| compound | space group | case | functional | remark | result |
|---|---|---|---|---|---|
| monoclinic O2Zr | P21/c, #14 | complex of yttrium substituting for zirconium and aluminum substituting for zirconium, charge -1, spin 1/2, about C1 symmetry, nucleus: Y with 7 O at 2.16 to 2.57 Å, part of the defect, 2.57 Å from the atom with the most spin | HSE06 | this charge is never the stable one | N↑ − N↓ in the atom's Voronoi cell 0.008 electrons; Ns↑ − Ns↓ in the atom's PAW sphere 0.001 electrons; integrated p spin density inside the atomic PAW sphere 0.008 electrons; d-orbital spin population in the atom's PAW sphere 0.003 electrons; f-projected spin magnetization within the atom's PAW sphere 0.001 electrons |
| α-Al2O3 | R-3c | Hf on Al's site next to interstitial H, net spin 0 μB at charge +2 and 1 μB at charge +1, in a metastable form at charge +2 | HISS | one charge is never the lowest (negative U); the pair isn't bound at some charges; one vibration describes it poorly; such values missed their lab check | electron–phonon coupling strength (Huang–Rhys factor) in charge state +2, from the geometry of charge state +1 38; effective phonon energy at charge +2, +2/+1 configuration coordinate 139 meV; electron–phonon coupling strength (Huang–Rhys factor) in charge state +1, from the geometry of charge state +2 34; effective phonon energy at charge +1, +2/+1 configuration coordinate 59 meV; luminescence band width at 0 K for capture of an electron by the defect with charge +2 0.58 eV |
| clean NiAl(110) surface | - | ordered monolayer of the phosphonic acid C12H27O3P (R-PO(OH)2 → RPO3H* + ½ H2, R = dodecyl), areal density 4.33 nm⁻², 1-molecule supercell | optB88-vdW on rev-vdW-DF2 geometries | not checked against measurements; noisy by about 0.05 eV | work function of the bare surface 4.92 eV |
| reaction Ru(EtCp)(dmpd)* → Ru(cyclo[C(CHCH3)CHCHCHCH])(dmpd)* + H* on Ru(0001) | - | dmpd: 2,4-dimethylpentadienyl | harmonic transition-state theory on RPBE//rev-vdW-DF2 | an adsorbate's ring lies on the surface, and has nearly left its metal | log10 of the reverse rate constant in s⁻¹ at 300 °C, per site at unit coverages -1.4 |
| amorphous gallium zinc oxide (2:1 Ga:Zn) with one O replaced by F | - | 3-fold O site, pre-defect distances 1.81/1.88 Å to Ga and 1.99 Å to Zn | DD-PBE0 | a learned potential made the glass; not checked against measurements; one site in one model; one of its charges may have a lower form; includes a lasting rearrangement of the glass | Ec − ε(-1/+1) 0.40 eV |
| sinoite (N2OSi2) | - | complex of oxygen on the nitrogen site and nitrogen on the oxygen site, minimum-energy configuration at every charge state | HSE06 | not checked against measurements | shift of the defect formation energy on -1.5% hydrostatic volume change, q = -2, Fermi level pinned at the valence band maximum 32 meV; shift of the defect formation energy on +1.5% hydrostatic volume change, q = -2, Fermi level pinned at the valence band maximum -1 meV; change in defect formation energy at -2% biaxial strain in the (001) plane for charge state -2, with the Fermi level at the VBM -10 meV; change in defect formation energy at +2% biaxial strain in the (001) plane for charge state -2, with the Fermi level at the VBM 178 meV; formation energy relative to the unstrained crystal at -1% strain under [100] uniaxial stress, charge -2, Fermi energy at the valence band edge -54 meV; formation energy relative to the unstrained crystal at +1% strain under [100] uniaxial stress, charge -2, Fermi energy at the valence band edge 45 meV |
| CZr | Fm-3m, #225 | gold substituting for carbon, Δμi ≤ 0 and vacancy E_f ≥ 0 as the only bounds on the rich limits, no limits from other compounds | RPBE on r2SCAN geometries | not checked against measurements | Au impurity formation energy in the Zr-rich limit, referenced to bulk Au 2.75 eV; Au impurity formation energy in the C-rich limit, referenced to bulk Au 3.63 eV |
| SiH3SiH2SiH2 adsorbed on Si-terminated IrSi(011) (axes b < a < c) precovered with 8.9 Cl per nm² | - | 1.57 nm² cell | rev-vdW-DF2 | - | sum of net atomic Bader charges over the adsorbate 0.66 e; change in work function due to adsorption -0.21 eV; maximum harmonic vibrational wavenumber of the adsorbate 2244 cm⁻¹ |
| (111) surface of β-PbF2 | - | reaction Pb* + F* + SiBr4(g) → PbBr* + SiFBr3(g) at a top Pb atom (originally bonded to 7 F), simulation cell with a 1.35 nm² cross-section parallel to the surface | ωB97M-V//r2SCAN+rVV10 | not checked against measurements; may include a rearrangement of the surface | ΔE of ligand uptake -1.16 eV |
| wurtzite CdS (P6₃mc) containing 1.2×10²¹ cm⁻³ of Cl on the S site (6.25% substitution) | - | regular array of uncharged dopant atoms, r2SCAN+rVV10-optimized cell of the undoped host, spin-orbit effects omitted | r2SCAN | the same calculation in HSE06 missed its lab check | calculated dopant-induced band-gap change ΔEg between host-derived band edges -0.104 eV |
| cubic O3Y2 | - | silicon substituting for yttrium, q = 0, S = 1/2, 6-fold coordinated Y site with a mean O–Y distance of 2.28 Å, approximate C1 symmetry | PBEsol on HSE06 geometries | this charge is never the stable one | total oxygen spin population 0.39 electrons; total silicon spin population 0.01 electrons; total yttrium spin population 0.60 electrons |
| MoN | Pnma | interstitial Os | r2SCAN | not checked against measurements; the perfect host can distort, which makes this less sure | dissolution energy of Os, referenced to bulk Os 8.39 eV |